Calculations on wurtz-stannite Li₂CdSiS₄ with r2SCAN yield a shear modulus of 19 GPa and a Young's modulus of 50 GPa. With r2SCAN+U, we obtain for Ni₁₆Sn₁₅PO₄₈ (R3, No. 146) a shear modulus of 79 GPa and a Young's modulus of 206 GPa. With r2SCAN, we obtain for ScNbB3 (Cmcm) a shear modulus of 210 GPa and a Young's modulus of 484 GPa. Calculations on KAlO₂ (potassium aluminate) (I4̄2d, No. 122) with r2SCAN+rVV10 yield a shear modulus of 36 GPa and a Young's modulus of 93 GPa. Calculations on Na₃Ba₇Ir₂ (Cmmm, No. 65) with r2SCAN yield a shear modulus of 9 GPa and a Young's modulus of 22 GPa. Calculations on Bi₄As₃Se (Pm, No. 6) with r2SCAN+rVV10 yield a shear modulus of 17 GPa and a Young's modulus of 45 GPa. With r2SCAN+rVV10, we obtain for PdThTe₂ (P3m1, No. 156) a shear modulus of 12 GPa and a Young's modulus of 32 GPa. Calculations on Sc₃MgC₄ (Immm, No. 71) with r2SCAN yield a shear modulus of 115 GPa and a Young's modulus of 273 GPa. Calculations on 1T-chromium ditelluride (P3̄m1, No. 164) with r2SCAN+U+rVV10 yield a shear modulus of 13 GPa and a Young's modulus of 36 GPa. Calculations on Sc₅Rh₂In₄ (Pbam, No. 55) with r2SCAN yield a shear modulus of 48 GPa and a Young's modulus of 123 GPa. With r2SCAN, we obtain for Rb₁₆K₇PbRh₈Cl₄₈ (Cm, No. 8) a shear modulus of 6 GPa and a Young's modulus of 16 GPa. Calculations on Al₁₅Sn₈WO₃₂ (P1, No. 1) with r2SCAN yield a shear modulus of 34 GPa and a Young's modulus of 84 GPa. With r2SCAN, we obtain for NiIr₃ (I4/mmm, No. 139) a shear modulus of 176 GPa and a Young's modulus of 448 GPa. With r2SCAN, we obtain for Nb₃Be₃B (Imm2, No. 44) a shear modulus of 134 GPa and a Young's modulus of 326 GPa. With r2SCAN, we obtain for BaSn₃O₄ (P3̄m1, No. 164) a shear modulus of 8 GPa and a Young's modulus of 20 GPa. With r2SCAN, we obtain for SrGaAs (P3m1, No. 156) a shear modulus of 27 GPa and a Young's modulus of 67 GPa. Calculations on Mn₆Ga₂N (P4/mmm, No. 123) with r2SCAN yield a shear modulus of 60 GPa and a Young's modulus of 146 GPa. Calculations on Zr₂₇PTe₂₆ (P6̄m2, No. 187) with r2SCAN yield a shear modulus of 63 GPa and a Young's modulus of 156 GPa. With r2SCAN, we obtain for Y₂ZrO₅ (P2₁/c, No. 14) a shear modulus of 78 GPa and a Young's modulus of 201 GPa. Calculations on Ag2MgGeS4 (I-4) with r2SCAN yield a shear modulus of 16 GPa and a Young's modulus of 45 GPa. With r2SCAN, we obtain for MgAu₅Ga (P4/mmm, No. 123) a shear modulus of 24 GPa and a Young's modulus of 67 GPa. With r2SCAN+rVV10, we obtain for GdSbI₆ (C2, No. 5) a shear modulus of 7 GPa and a Young's modulus of 17 GPa. Calculations on MgTa₁₁Si₂₄ (C2, No. 5) with r2SCAN yield a shear modulus of 141 GPa and a Young's modulus of 336 GPa. Calculations on Sr2Ag2ZrS5 (C2/m) with r2SCAN yield a shear modulus of 31 GPa and a Young's modulus of 80 GPa. Calculations on Sc₄GaTe (Pnma, No. 62) with r2SCAN+rVV10 yield a shear modulus of 44 GPa and a Young's modulus of 110 GPa. With r2SCAN, we obtain for Zr2RuOs (Fm-3m) a shear modulus of 100 GPa and a Young's modulus of 257 GPa. Calculations on GeSiON₂ (Cm, No. 8) with r2SCAN yield a shear modulus of 83 GPa and a Young's modulus of 202 GPa. With r2SCAN, we obtain for PrAuIn (P6̄2m, No. 189) a shear modulus of 31 GPa and a Young's modulus of 83 GPa. With PBEsol, we obtain for BaSrZrNbO₆ (P4mm, No. 99) a shear modulus of 89 GPa and a Young's modulus of 227 GPa. With r2SCAN, we obtain for VAl₅ (P6₃22, No. 182) a shear modulus of 73 GPa and a Young's modulus of 178 GPa. With r2SCAN, we obtain for Ni₃Sn₂Sb (Cmcm, No. 63) a shear modulus of 59 GPa and a Young's modulus of 153 GPa. Calculations on Sc₂Fe₃Ir (R3̄m, No. 166) with r2SCAN yield a shear modulus of 79 GPa and a Young's modulus of 200 GPa.